crystal & space group & case & functional & γ_surf [J/m^2] \\
\hline
rhombohedral TaNbC2 & R-3m & (10-14) surface & r2SCAN & 1.62 \\
L10 TiGa & - & (100) surface & r2SCAN & 1.91 \\
orthorhombic Hf6TcFe5 & Immm & (100) surface, no spin & r2SCAN & 2.72 \\
orthorhombic NaAg3O2 & Ibam & (010) surface & r2SCAN & 0.80 \\
orthorhombic CaRu2Ga3 & Cmcm & (010) surface & r2SCAN & 1.23 \\
perovskite CsCaCl3 & - & (100) surface & r2SCAN+rVV10 & 0.32 \\
cubic Ca3LaH8 & Pm-3m & (221) surface & r2SCAN & 0.62 \\
trigonal K3I2Br & P-3m1 & (10-12) surface & r2SCAN & 0.11 \\
tetragonal CdZnTe2 & P-4m2 & (112) surface & r2SCAN+rVV10 & 0.39 \\
hexagonal Zr2Fe3Si & P6_3/mmc & (10-13) surface & r2SCAN & 2.37 \\
monoclinic CsSbO2 & C2/c & (13-1) surface & r2SCAN & 0.23 \\
tetragonal GaZrNbO6 & P4_2nm & (110) surface & r2SCAN & 0.86 \\
monoclinic Mn3Pd7 & C2/m & (201) surface & r2SCAN & 1.74 \\
hexagonal LuTa7O19 & P-6c2 & (0001) surface & r2SCAN & 1.56 \\
rhombohedral PbSiF6 & R-3 & (11-26) surface & r2SCAN & 0.33 \\
tetragonal TbCr4Al8 & I4/mmm & (111) surface & r2SCAN & 1.65 \\